Calculated properties

Task: estimate the ωB97M-V/SMD//B3LYP-D4 result for the breaking of the Ge-O bond in a cluster model of SiGe, GeH₂(SiH₃)-OH, on reaction with HF₂⁻ in the aqueous phase (3 additional explicit water molecules, 1 M etchant, associative mechanism) (remark: this method missed its lab check; no saddle was found, so a constrained structure stands in for it).
Answer: free energy of the Ge–F bond-forming transition state TS1 relative to the isolated reactants at 25 °C 45.4 kJ mol⁻¹ and free energy of the third transition state (Ge-O bond breaking) with respect to the isolated reactants at 25 °C 24.7 kJ mol⁻¹

Q: What does HSE06 on r2SCAN geometries give for a Ga atom (bonded to 5 O; 2.16 Å from the defect) at an O vacancy holding one H (charge +1; as H on metal; the missing O was bonded to 1 In and 2 Ga; nearest metals Ga at 1.8 Å, Ga at 2.2 Å, In at 2.5 Å, Ga at 2.8 Å and In at 3.6 Å) in amorphous oxide of In and Ga in the atomic ratio 1:1 (remark: such values missed their lab check; a learned potential made the glass)?
A: The ⁷¹Ga quadrupolar coupling constant C_Q is 29.3 MHz.

Task: estimate the harmonic transition-state theory on optB88-vdW//rev-vdW-DF2 result for the CH₂CH* + O* → CH₂C* + OH* step on the (101̄5) surface of Ru (remark: the same calculation in rev-vdW-DF2 missed its lab check on barriers).
Answer: lg(kf/s⁻¹) at 200 °C, site-normalised, unit coverages 0.3, lg(kf/s⁻¹) at 300 °C, site-normalised, unit coverages 2.6, lg(kf/s⁻¹) at 400 °C, site-normalised, unit coverages 4.2 and log10 of the reverse rate coefficient in s⁻¹ per surface site at 300 °C, for unit coverages of the reacting species -0.2

Q: What does B2GP-PLYP-D3(BJ)//ωB97X-D3(BJ) give for the formation of the Bi(OH)⁺/OH⁻ ion pair in electron collisions with free Bi(OH)₂ molecules (remark: not checked against measurements)?
A: The 0 K thermochemical threshold energy is 8.73 eV.

Q: What does rev-vdW-DF2 with HSE06 band edges give for an interstitial gold atom (Auᵢ) in monoclinic HfO₂ [P2₁/c] (chemical potentials referenced to the elemental phases) (remark: a lower state may be missing; not checked against measurements)?
A: The formation energy ΔEf with the Fermi level at the center of the bandgap is 5.62 eV and the defect charge state q (EF at midgap) is 1 e.

Task: estimate the rev-vdW-DF2 result for ring-opening reaction of cyclo[CCCH₂CH₂CCCH₂CH]* to adsorbed CCH₂CH₂CCCH₂CHC over Ir(111) (remark: not checked against measurements).
Answer: surface reaction energy ΔE, each adsorbate in its own cell -0.80 eV

Task: estimate the DFT-r2SCAN result for interstitial hydrogen close to the interface of o-Hf₀.₅Zr₀.₅O₂(100) with amorphous SiO₂ (2.7 Å into the amorphous SiO2 from interface 2, bonded to 1 O at charge +1, bonded to 1 Si + 1 Zr at charge -1, Fermi level at the VBM of orthorhombic Hf0.5Zr0.5O2, against H2 molecules) (remark: one site in one model; its depth differs with its charge; not checked against measurements).
Answer: formation energy for a defect charge of +1 -3.61 eV and formation energy for a defect charge of -1 3.79 eV

Task: estimate the HSE06 ΔSCF on r2SCAN+rVV10 geometries result for an N atom (in C6H20Hf2N3O3; bonded to 2 C and Hf; one of 3 alike) of the adsorbed product of the step Hf-O-H* + Hf(NMe2)4 → Hf-O-Hf(NMe2)3* + HNMe2 (earlier: HfCl4 binds at O-H and loses Cl as HCl, then H2O replaces the grafted group's Cl with OH, releasing HCl (three times)) on hydroxylated α-cristobalite SiO₂(101) (single silanols, 4.9 OH/nm²) (adsorbate coverage of 0.61 per nm²) (remark: its lab check passed, but had no case like this; the product may have lower forms).
Answer: N 1s binding energy (referenced to the vacuum level of the adsorbate-free surface, calibrated to one measured line) 402.94 eV

Task: estimate the ωB97X-D3(BJ) result for gaseous RhBr(CO)2⁺ (doublet, cation of: bromodicarbonylrhodium).
Answer: Rh–Br distance 2.300 Å, minimum center–ligand bond length r(Rh–C) 1.861 Å, longest Rh–C distance from the central atom to a ligand 2.018 Å, min ∠Br-Rh-C 89 °, largest angle subtended at Rh by Br and C 160 ° and C–Rh–C valence angle 94 °

Task: estimate the r2SCAN+rVV10//rev-vdW-DF2 result for the H-transfer step from adsorbed BHF to the Pt(111) surface, BHF* → BF* + H* (remark: the same calculation in rev-vdW-DF2 missed its lab check; the saddle is mainly another motion than the bond's breaking).
Answer: transition-state energy relative to the adsorbed reactant 0.05 eV

Task: estimate the r2SCAN+rVV10 result for H adatom on clean ZrN(100) (0.73 adsorbates per nm²) (remark: the program warned about an electronic state).
Answer: d_min(H_ads-Zr_surf) 1.94 Å

Task: estimate the r2SCAN-D4//ωB97X-D3(BJ) result for the gas-phase dissociative ionization e⁻ + HfCpMe2 → HfCpMe⁺ + CH3 + 2 e⁻ (remark: not checked against measurements).
Answer: 0 K thermochemical threshold energy 8.98 eV

Task: estimate the transition-state theory on optB88-vdW//r2SCAN+rVV10 result for the reaction MoCl5 → MoCl4* + Cl* at a full inhibitor layer of ethanol (bound by EtOH → C2H5O* + ½ H2; 5.9 per nm²) on clean Mo(110) (supercell area 1.54 nm², p_gas = 10 Pa) (remark: not checked against measurements; an upper limit; the inhibitors move aside, over an unknown barrier; with estimated vibrations).
Answer: log10 of the reactive sticking probability at 400 °C 0.0

Task: estimate the r2SCAN+rVV10 result for zinc blende AlN with Zn on 33.3% of the cation sites and V on 16.7% of the cation sites (stress-free, one quasi-random Al24Zn16V8N48 cell) (remark: the same calculation in HSE06 missed its lab check).
Answer: calculated band gap (counting any defect levels) 0.21 eV

Task: estimate the DFT-r2SCAN result for a Ga atom (bonded to 4 O; 3.68 Å from the defect) at interstitial H (charge -1; as H on metal; nearest metals Ga at 1.6 Å, Zn at 1.7 Å, In at 2.9 Å, Zn at 3.0 Å and Zn at 3.5 Å) in amorphous InGaZnO4 (remark: such values missed their lab check; a learned potential made the glass; usually not the lowest form at this charge; includes a lasting rearrangement of the glass).
Answer: ⁷¹Ga quadrupolar coupling constant C_Q -17.1 MHz and electric field gradient asymmetry parameter 0.23

Q: What does binary-encounter-Bethe (BEB) theory on Hartree-Fock orbitals with an ωB97M-V threshold give for gaseous SiMe3Cl (name: chlorotrimethylsilane) (remark: not checked against measurements)?
A: The σ_max (total electron-impact ionization) is 15.0 Å² and the electron energy E_max at peak ionization cross section is 70 eV.

Task: estimate the PBEsol ΔSCF on r2SCAN+rVV10 geometries result for a C atom (in C7H9Ru; bonded to 2 H and 2 C) of the adsorbed product of the step N-H* + Ru(EtCp)2 → N-Ru(EtCp)* + EtCpH on β-Si3N4(0001) with 6.0 NH2 and 6.0 NH per nm² (coverage 0.67 per nm²) (remark: its lab check passed, but had no case like this; the product may have lower forms).
Answer: C 1s binding energy (referenced to the vacuum level of the adsorbate-free surface, calibrated to one measured line) 289.36 eV

Task: estimate the DFT-PBEsol result for the Σ17 (410)[001] symmetric tilt grain boundary in rutile SnO2 (remark: from thin grains and few k-points, so it can be tenths of an eV off; the two grains' band edges are offset, which narrows the gap; a lower structure may exist; may depend on the cell's size).
Answer: highest occupied level relative to the bulk valence band maximum 0.06 eV and energy of the lowest empty state relative to the bulk conduction-band edge 0.12 eV

Q: What does one-shot HSE06 on r2SCAN+rVV10 orbitals and geometries give for an unsupported 6-cation-layer (100) slab cleaved from ferroelectric o-Hf₀.₅Zr₀.₅O₂ (Pca21) (polar axis c, Hf and Zr in alternate planes, 1×2 cell, bare, doped with 1 Ti for Hf per 51 Å² cell, dopants in the second cation layer at the face with the lower vacuum level before doping) (remark: the same calculation in r2SCAN+rVV10 missed its lab check; the doped film is only metastable with the dopants in the middle)?
A: The Ti segregation energy relative to the film centre (negative if favourable) is 0.009 eV per Ti.

Q: What does unimolecular rate theory on CCSD(T)//PBE0-D3(BJ) give for gaseous Al(N(CH3)2)2Cl (p = 10 Pa, p(N₂) = 100 Pa) (remark: the same calculation in ωB97M-V missed its lab check on main-group rates)?
A: The log10 of the total unimolecular decomposition rate constant in s⁻¹ at 100 °C, one-step channels is -11.9, the log10 of the total unimolecular decomposition rate constant in s⁻¹ at 200 °C, one-step channels is -6.5, the log10 of the total unimolecular decomposition rate constant in s⁻¹ at 300 °C, one-step channels is -3.0, the log10 of the total unimolecular decomposition rate constant in s⁻¹ at 400 °C, one-step channels is -0.6 and the T(k_tot = 0.01 s⁻¹) for one-step unimolecular decomposition is 340 °C.

Task: estimate the PBEsol on r2SCAN geometries result for cobalt replacing carbon (Co_C) in hexagonal Ta₂AlC [P6₃/mmc] (remark: not checked against measurements).
Answer: E_sol(Co), μ_Co = E_bulk(Co), μC = E(diamond) 4.75 eV

Task: estimate the PBE0-D3(BJ) result for gaseous Hf(NMe2)2(OH)2.
Answer: dipole moment 0.25 D, highest occupied molecular orbital (HOMO) energy -5.83 eV, calculated frontier orbital energy gap 5.46 eV, zero point energy 491.8 kJ mol⁻¹, standard-state entropy at 298 K 530 J/(mol K) and harmonic frequency of the strongest IR band 2968 1/cm

Task: estimate the HSE06 ΔSCF on r2SCAN geometries result for zirconium replacing gallium (Zr_Ga) in CuAu-I ordered In₀.₅Ga₀.₅As [P4̄m2] (In and Ga in alternate (001) planes (the real alloy is mostly random), charge +1, atom: Ga with 4 As at 2.45 to 2.49 Å, 4.2 Å from the defect) (remark: such values missed their lab check, which had only other elements; one k-point can split like atoms by about 0.3 eV).
Answer: Ga 2p core-electron binding energy shift (ΔCEBE) relative to the pristine lattice 0.24 eV

Task: estimate the rev-vdW-DF2 result for dissociation of adsorbed CH₃NHC into CH₂NHC* and H* on Si-terminated CoSi₂(111) (remark: not checked against measurements).
Answer: surface reaction energy ΔE, each adsorbate in its own cell 0.09 eV